[PBEsol] CaZrV2O8(100) in I-4m2, #119, 3.5 Å slab: computed direct band gap = 2.787 eV
[r2SCAN+rVV10] Cu2MoBr6 in R-3, #148, freestanding sheet, 1-layer slab: density of electronic states g(E) within roughly 0.2 eV on either side of the Fermi level = 0.672 states/eV per atom, spin polarization around the Fermi energy = 98.46 %, maximum local spin moment = 2.036 μ_B
[r2SCAN] SrMg2Bi2 in C2/m, #12: computed electronic band gap = 0.46 eV
[HSE06] PbGeTeO6 in P312, #149: computed width of the largest electronic gap close to EF = 3.456 eV, computed energy separation between the highest filled and lowest empty states = 3.456 eV